HISS predicts that oxygen interstitial in a-InGaZnO₄ (at a site where it rests at charge 0 as a peroxide ion, with O bonded to Ga at 1.85 Å, In at 2.28 Å, In at 2.29 Å, and O bonded to Zn at 1.96 Å, In at 2.22 Å) (remark: a learned potential made the glass; not checked against measurements, and a related check on crystals missed; one site in one model) has a (-2/0) thermodynamic transition level below the conduction band edge of 1.46 eV and a (-2/0) thermodynamic transition level above the valence band edge of 1.97 eV.